* (001) slab of HfO₂ in the polar orthorhombic Pca2_1 phase between the SrO faces of shorted SrVO₃(001) electrodes, 8 cation planes thick, cubic perovskite SrVO3 strained to fit the film, abrupt single-domain model, polarization counted from cubic fluorite: PBEsol on r²SCAN+rVV10 geometries (remark: not checked against measurements; the electrode is strained by up to 7.2%; sensitive to spin) out-of-plane electric field in the film (negative when opposite to the polarization) 2.6 MV/cm
* shorted thin-film capacitor of wurtzite-structured Al₀.₇₅Y₀.₂₅N(0001) with N-terminated TaN(111) as top and bottom electrodes, thickness = 8 cation planes, lower-concentration cation in ordered zigzag chains, misfit strain applied to the rock-salt TaN electrodes, abrupt interfaces and a single domain assumed: r²SCAN+rVV10 (remark: not checked against measurements; the electrode is strained by up to 7.8%; an electrode reconstructed) out-of-plane electric field in the film (negative when opposite to the polarization) 1.7 MV/cm
* short-circuited Cu(001)/PbTiO₃(001)/Cu(001) capacitor with a tetragonal P4mm film, 17 cation planes thick, ending in PbO, fcc Cu strained to fit the film, abrupt single-domain model: r²SCAN+rVV10 (remark: not checked against measurements; the electrode is strained by up to 8.7%; a band edge is near the Fermi level in r2SCAN+rVV10, so carriers may spill into the film) out-of-plane electric field in the film (negative when opposite to the polarization) -3.3 MV/cm
* a shorted capacitor of polar (Pca21) HfO2 (001) between B-ended ZrB2(0001) electrodes, 8 cation planes thick, AlB2-type ZrB2 strained to fit the film, abrupt single-domain model, polarization counted from cubic fluorite: TASK on r²SCAN+rVV10 geometries (remark: not checked against measurements) out-of-plane electric field in the film (negative when opposite to the polarization) 4.7 MV/cm
* a shorted capacitor of wurtzite AlN (0001) between Pt(110) electrodes, 8 cation planes thick, fcc Pt strained to fit the film, abrupt single-domain model: TASK on r²SCAN+rVV10 geometries (remark: not checked against measurements; an electrode reconstructed) out-of-plane electric field in the film (negative when opposite to the polarization) -0.9 MV/cm
* short-circuited TaN(001)/HfO₂(001)/TaN(001) heterostructure with HfO₂ in the polar orthorhombic phase (Pca2_1), thickness: 8 cation planes, electrodes: TaN (B1) strained to the film, model: abrupt single-domain, P reference: cubic fluorite: r²SCAN+rVV10 (remark: not checked against measurements; the electrode is strained by up to 6.4%; an electrode reconstructed) out-of-plane electric field in the film (negative when opposite to the polarization) -4.2 MV/cm
* a shorted capacitor of polar (Pca21) Hf0.5Zr0.5O2 (001) between Pt(110) electrodes, 8 cation planes thick, ordered alloy, fcc Pt strained to fit the film, abrupt single-domain model, polarization counted from cubic fluorite: LDA on r²SCAN+rVV10 geometries (remark: not checked against measurements; the electrode is strained by up to 5.7%; an electrode reconstructed) out-of-plane electric field in the film (negative when opposite to the polarization) 2.6 MV/cm
* short-circuited Ru(0001)/Pca2_1-Hf₀.₅Zr₀.₅O₂(111)/Ru(0001) heterostructure, 6 cation planes thick, ordered alloy, hcp Ru strained to fit the film, abrupt single-domain model, polarization counted from cubic fluorite, with 1/4 O removed for each outermost cation at its top interface, polarized toward the top interface: r²SCAN+rVV10 (remark: not checked against measurements) out-of-plane electric field in the film (negative when opposite to the polarization) 0.5 MV/cm
* a shorted capacitor of wurtzite GaN (0001) between C-ended TiC(111) electrodes, 8 cation planes thick, rock-salt TiC strained to fit the film, single domain: PBEsol on r²SCAN+rVV10 geometries (remark: not checked against measurements; an interface reacted; a band edge is near the Fermi level in r2SCAN+rVV10, so carriers may spill into the film) out-of-plane electric field in the film (negative when opposite to the polarization) 8.3 MV/cm
* P4mm BaTiO₃(001) slab between two SrO-terminated SrRuO₃(001) electrodes held at the same potential, 17 cation planes thick, ending in TiO2, cubic perovskite SrRuO3 strained to fit the film, abrupt single-domain model, with Hf in place of all the outermost cations at its top interface, polarized away from the top interface: TASK on r²SCAN+rVV10 geometries (remark: not checked against measurements) out-of-plane electric field in the film (negative when opposite to the polarization) -2.4 MV/cm
* a shorted capacitor of polar (Pca21) Hf0.5Zr0.5O2 (001) between W(110) electrodes, 8 cation planes thick, ordered alloy, bcc W strained to fit the film, abrupt single-domain model, polarization counted from cubic fluorite, with W in place of all the outermost cations and 1 O added for each outermost cation at its top interface, polarized away from the top interface: r²SCAN+rVV10 (remark: not checked against measurements; the film became distorted at an interface) out-of-plane electric field in the film (negative when opposite to the polarization) -1.5 MV/cm
* (001)-oriented polar orthorhombic Hf₀.₅Zr₀.₅O₂ (space group Pca2_1) between short-circuited titanium-terminated TiN(111) electrodes, 8 cation planes thick, ordered alloy, at -1% biaxial strain, rock-salt TiN strained to fit the film, abrupt single-domain model, polarization counted from cubic fluorite: PBEsol on r²SCAN+rVV10 geometries (remark: not checked against measurements) out-of-plane electric field in the film (negative when opposite to the polarization) -0.5 MV/cm
* shorted capacitor of wurtzite Al0.67Sc0.33N (0001) on Pt(111) and under Ti-ended TiN(111), 8 cation planes thick, ordered alloy with zigzag chains of the rarer cation, fcc Pt and rock-salt TiN strained to fit the film, abrupt single-domain model, polarized away from the top interface: RPBE on r²SCAN+rVV10 geometries (remark: not checked against measurements; the top electrode is strained by up to 5.6%) out-of-plane electric field in the film (negative when opposite to the polarization) 8.1 MV/cm
* short-circuited Pt(001)/PbTiO₃(001)/Pt(001) capacitor with a tetragonal P4mm film, t_FE = 17 cation layers, PbO-terminated, film strain ε_xx = ε_yy = -1%, FCC Pt strained to the FE lattice, sharp interfaces, single domain: LDA on r²SCAN+rVV10 geometries (remark: not checked against measurements) out-of-plane electric field in the film (negative when opposite to the polarization) -1.2 MV/cm
* parallel-plate capacitor of wurtzite-type AlN(0001) with both Mo(110) plates grounded, single-domain film of 6 cation layers, sharp interfaces, bcc Mo electrodes strained to the film lattice: TASK on r²SCAN+rVV10 geometries (remark: not checked against measurements; the film is so thin that its interfaces distort its middle) out-of-plane electric field in the film (negative when opposite to the polarization) 5.4 MV/cm
* wurtzite-structured AlN(0001) thin film with tungsten-terminated WN(0001) top and bottom electrodes shorted together, 8-cation-plane slab, WN in the NiAs structure epitaxially strained to the slab, atomically abrupt contacts, no domain walls: RPBE on r²SCAN+rVV10 geometries (remark: not checked against measurements) out-of-plane electric field in the film (negative when opposite to the polarization) 4.2 MV/cm
* short-circuited Mo(110)/Pca2_1-Hf₀.₅Zr₀.₅O₂(001)/Mo(110) heterostructure, 8 cation planes thick, ordered alloy, bcc Mo strained to fit the film, abrupt single-domain model, polarization counted from cubic fluorite, with Ti in place of all the outermost cations at its top interface, polarized away from the top interface: PBEsol on r²SCAN+rVV10 geometries (remark: not checked against measurements) out-of-plane electric field in the film (negative when opposite to the polarization) 1.1 MV/cm
* parallel-plate capacitor of wurtzite-type Al₀.₆₇Sc₀.₃₃N(0001) with both Al(111) plates grounded, sharp-interface monodomain model, 12 cation planes, ordered supercell with zigzag minority-cation chains, Al (fcc, Fm-3m) strained to the film's in-plane cell: TASK on r²SCAN+rVV10 geometries (remark: not checked against measurements; an electrode reconstructed) out-of-plane electric field in the film (negative when opposite to the polarization) 0.9 MV/cm
* parallel-plate capacitor of wurtzite-type Al₀.₆₇Sc₀.₃₃N(0001) with both Pt(111) plates grounded, sharp-interface monodomain model, 8 cation planes, ordered supercell with zigzag minority-cation chains, Pt (fcc, Fm-3m) strained to the film's in-plane cell: self-consistent HSE06 on r²SCAN+rVV10 geometries (remark: not checked against measurements; a hybrid is unreliable in the metal) out-of-plane electric field in the film (negative when opposite to the polarization) 1.5 MV/cm
* shorted thin-film capacitor of wurtzite-structured Al₀.₆₇Sc₀.₃₃N(0001) with Ti-terminated TiN(111) as top and bottom electrodes, thickness = 6 cation planes, lower-concentration cation in ordered zigzag chains, misfit strain applied to the rock-salt TiN electrodes, abrupt interfaces and a single domain assumed: PBEsol on r²SCAN+rVV10 geometries (remark: not checked against measurements; the electrode is strained by up to 5.6%; the film is so thin that its interfaces distort its middle; a band edge may be pinned at the Fermi level) out-of-plane electric field in the film (negative when opposite to the polarization) 10.1 MV/cm
* shorted ZrO₂ FeCAP (Pca21 phase, (001) orientation) with NiAl(110) on both sides, 8 cation layers thick, CsCl-type NiAl strained to match the film, abrupt interfaces, single domain, polarization referenced to cubic fluorite: r²SCAN+rVV10 (remark: not checked against measurements; the electrode is strained by up to 7.8%; an electrode reconstructed) out-of-plane electric field in the film (negative when opposite to the polarization) -2.3 MV/cm
* shorted Hf₀.₅Zr₀.₅O₂ FeCAP (Pca21 phase, (001) orientation) with TaN(110) on both sides, thickness: 8 cation planes, alloy: ordered, electrodes: TaN (B1) strained to the film, model: abrupt single-domain, P reference: cubic fluorite: PBEsol on r²SCAN+rVV10 geometries (remark: not checked against measurements) out-of-plane electric field in the film (negative when opposite to the polarization) -3.4 MV/cm
* shorted ZrO₂ FeCAP (Pca21 phase, (001) orientation) with RhAl(110) on both sides, 8 cation layers thick, CsCl-type RhAl strained to match the film, abrupt interfaces, single domain, polarization referenced to cubic fluorite: LDA on r²SCAN+rVV10 geometries (remark: not checked against measurements) out-of-plane electric field in the film (negative when opposite to the polarization) 1.1 MV/cm
* shorted thin-film capacitor of wurtzite-structured AlN(0001) with Ta-terminated TaC(111) as top and bottom electrodes, film: 8 cation layers, single domain, electrodes: cubic (B1) TaC strained to film, interfaces: abrupt: PBEsol in Quantum ESPRESSO on r²SCAN+rVV10 geometries (remark: not checked against measurements) out-of-plane electric field in the film (negative when opposite to the polarization) -4.5 MV/cm